Computed values

Compound	Space group	System	Theory	Result
Li2GeSe3	Imm2	+1% biaxial strain parallel to (001)	GGA-PBEsol	E_strained − E_unstrained 0.601 meV per atom; direction-averaged in-plane stress σip (positive for tension) 0.412 GPa
Al3As2Sb	Imm2	+4.5% biaxial strain in the (010) plane	GGA-PBEsol	E_strained − E_unstrained 39.46 meV per atom; direction-averaged in-plane stress σip (positive for tension) 5.400 GPa
rutile tin(IV) oxide	P42/mnm	-1.2% [100] uniaxial strain	rigid-ion Morse (force field)	E_strained − E_unstrained 0.950 meV per atom; longitudinal stress in uniaxial tension (+) or compression (−) -2.115 GPa
Cs4RbCuO2Te	P4/mmm	+2.25% shear strain between [110] and [001]	r²SCAN	E_strained − E_unstrained 0.323 meV per atom; τ 0.125 GPa
ScAlN2	P3m1	-1.6% biaxial strain in the (0001) plane	r²SCAN	E_strained − E_unstrained 5.696 meV per atom; direction-averaged in-plane stress σip (positive for tension) -4.571 GPa
B2 CoTi	-	+2% biaxial strain parallel to (110)	MEAM (force field)	E_strained − E_unstrained 10.82 meV per atom; direction-averaged in-plane stress σip (positive for tension) 6.646 GPa
BaSi6N8O	Imm2	-3.6% biaxial strain in (001), no Poisson relaxation	CHGNet 0.3.0 (machine-learned potential)	E_strained − E_unstrained 39.40 meV per atom; direction-averaged in-plane stress σip (positive for tension) -15.46 GPa
HSbS2	C2/m	+2.4% biaxial strain in (010), no Poisson relaxation	BEEF-vdW	E_strained − E_unstrained 1.577 meV per atom; direction-averaged in-plane stress σip (positive for tension) 0.483 GPa
ScMoN3	Ama2	+4.5% biaxial strain in the (100) plane	r²SCAN	E_strained − E_unstrained 23.71 meV per atom; direction-averaged in-plane stress σip (positive for tension) 5.018 GPa
B3 magnesium selenide	-	+2.4% biaxial strain in (111), no Poisson relaxation	MACE-MPA-0 (machine-learned potential)	E_strained − E_unstrained 10.88 meV per atom; direction-averaged in-plane stress σip (positive for tension) 2.544 GPa
CdGa4P4Se	R3m	+1% uniaxial strain along [0001]	r²SCAN+SOC	E_strained − E_unstrained 1.026 meV per atom; longitudinal stress in uniaxial tension (+) or compression (−) 1.522 GPa
zinc telluride	-	+2.4% [110] uniaxial strain	GGA-PBEsol	E_strained − E_unstrained 2.782 meV per atom; longitudinal stress in uniaxial tension (+) or compression (−) 1.499 GPa
In2Cu2MgS5	Cm	+3% biaxial strain parallel to (010)	PET-OMAD-S+D3(BJ) (machine-learned potential)	E_strained − E_unstrained 13.07 meV per atom; direction-averaged in-plane stress σip (positive for tension) 3.403 GPa
LN-type zinc tin trioxide	-	+2.25% uniaxial deformation along [0001], cell otherwise fixed	GGA-PBEsol	E_strained − E_unstrained 4.355 meV per atom; longitudinal stress in uniaxial tension (+) or compression (−) 5.449 GPa
ordered Hf0.5Zr0.5SiO4	I-4	-2.4% biaxial strain parallel to (001)	GGA-PBEsol	E_strained − E_unstrained 18.25 meV per atom; direction-averaged in-plane stress σip (positive for tension) -12.78 GPa
TlLiCl2	Cmcm	-3% biaxial strain parallel to (010)	CHGNet 0.3.0 (machine-learned potential)	E_strained − E_unstrained 2.589 meV per atom; direction-averaged in-plane stress σip (positive for tension) -0.508 GPa
ZrTlLiF6	P312	+3% biaxial strain parallel to (0001)	BEEF-vdW	E_strained − E_unstrained 4.118 meV per atom; direction-averaged in-plane stress σip (positive for tension) 1.353 GPa
Cu2AgAsTe4	I-42m	+1.6% biaxial strain parallel to (001)	PET-OMAD-S (machine-learned potential)	E_strained − E_unstrained 2.124 meV per atom; direction-averaged in-plane stress σip (positive for tension) 0.787 GPa
ordered In0.6Ga0.4P0.6Sb0.4	R3m	+1% [1-100] uniaxial strain	r²SCAN	E_strained − E_unstrained 0.678 meV per atom; longitudinal stress in uniaxial tension (+) or compression (−) 0.804 GPa
Ag2CdSnSTe3	Cm	-2% uniaxial strain along [010]	r²SCAN	E_strained − E_unstrained 1.629 meV per atom; longitudinal stress in uniaxial tension (+) or compression (−) -0.829 GPa
Bi2GeO5	Cmc21	+3% biaxial strain in (001), no Poisson relaxation	r²SCAN+rVV10	E_strained − E_unstrained 15.73 meV per atom; direction-averaged in-plane stress σip (positive for tension) 5.315 GPa
InIrZrMg	F-43m	+1.5% biaxial strain parallel to (001)	PET-OMat-S (machine-learned potential)	E_strained − E_unstrained 2.575 meV per atom; direction-averaged in-plane stress σip (positive for tension) 1.586 GPa
CsCl-type RuSi	Pm-3m	+3.38% shear strain between [110] and [001]	PET-OMAD-S (machine-learned potential)	E_strained − E_unstrained 4.072 meV per atom; τ 3.163 GPa
ordered Sr2AsCl0.5Br0.5	P2/m	+1% biaxial strain parallel to (100)	GGA-PBEsol	E_strained − E_unstrained 1.246 meV per atom; direction-averaged in-plane stress σip (positive for tension) 0.636 GPa